First-principles data

[SCAN] Ni3Bi2Se2 (I213), neutral Ni-on-Se antisite defect, 28-atom cell, from the pure elements (remark: doubtful: it includes the strain energy of another functional's geometry): formation energy = 2.73 eV
[MACE-MPA-0 (machine-learned potential)] La2Ni2O5 (P42/m): elastic constant C11 = 153.7 GPa, elastic constant C12 = 123.1 GPa, elastic constant C13 = 46.40 GPa, elastic constant C33 = 247.9 GPa, elastic constant C44 = 26.08 GPa
[DFT (PBEsol)] VMoMnFeAl (R3m), (11-20) surface, 6.1 Å film: surface energy = 2.91 J/m2
[DFT (PBEsol)] MgNi3 (C2/m): density of states within about 0.4 eV of the Fermi level = 1.151 states/eV per atom, spin polarisation near the Fermi level = -3.50 %, largest spin moment on one atom = 0.062 μB
[MACE-MPA-0 (machine-learned potential)] Nb2VAu (P4/mmm): shear modulus (Hill average) = 36.91 GPa, Young's modulus (Hill average) = 102.0 GPa, elastic constant C11 = 189.9 GPa, elastic constant C12 = 145.3 GPa, elastic constant C13 = 116.6 GPa, elastic constant C33 = 174.8 GPa
[hybrid DFT (HSE06)] Rb2NiSb2, (100)-oriented slab, about 7 Å thick (on the ordered crystal's own axes), with P for the outermost Sb: calculated smallest direct gap = 1.735 eV
[DFT (PBEsol)] MnCr2Co6Ge3 (C2/m): net magnetic moment = 1.08 μB/atom
[DFT (PBEsol)] Ti6C3O2 (C2/m): calculated band gap = 0.00 eV
[optB88-vdW] WMoSe2Te2 (Cm): hole mass (harmonic mean over directions) = 1.597 m_e
[BEEF-vdW] TiPt4Se10 (P-3m1), Bi at the Pt position (site 1 of 2), 1 in 12: density of states within about 0.4 eV of the Fermi level = 0.289 states/eV per atom
[DFT (r2SCAN)] BaLaFeNbO6 (I-4) (remark: doubtful: the run may have ended in a false, metastable or unconverged electronic or spin state): density of states within about 0.4 eV of the Fermi level = 0.278 states/eV per atom, largest spin moment on one atom = 3.701 μB
[DFT (PBEsol)] TaMnB4 (P6/mmm), neutral missing B atom, 48-atom cell: density of states within about 0.4 eV of the Fermi level = 0.288 states/eV per atom, spin polarisation near the Fermi level = -6.33 %, largest spin moment on one atom = 2.070 μB